## Mg3Ag5 (Cmmm)
r²SCAN results
average volume of magnesium atoms by Bader partitioning: 6.2 Å3
average volume of silver atoms by Bader partitioning: 24.7 Å3

## YZr5 (Amm2)
r²SCAN results
average volume of yttrium atoms by Bader partitioning: 19.1 Å3
average volume of zirconium atoms by Bader partitioning: 25.8 Å3